r2SCAN+D3(BJ)-ATM run on Ba₂VS₄ in P2₁/m, neutral missing Ba atom (Va_Ba) (11-fold site), 28-atom cell, chemical potentials of the pure elements (remark: doubtful: it includes the strain energy of another functional's geometry) finished: formation enthalpy = 4.9 eV
DFT-PBEsol run on GeSi15 in Pmm2, neutral Si vacancy (site 7 of 11), 32-atom cell, Ge-rich finished: formation enthalpy = 3.4 eV
hybrid DFT (HSE06) run on ScZn₃InO₆ in R3m, neutral missing Zn atom (v_Zn) (site 3 of 3), 33-atom cell, chemical potentials of the pure elements (remark: doubtful: it includes the strain energy of another functional's geometry) finished: formation enthalpy = 6.8 eV
TM run on PBr₅ in Pbcm, neutral O at an interstitial site (Oᵢ), 48-atom simulation cell, Br-rich chemical potentials (remark: doubtful: it includes the strain energy of another functional's geometry) finished: formation enthalpy = 0.9 eV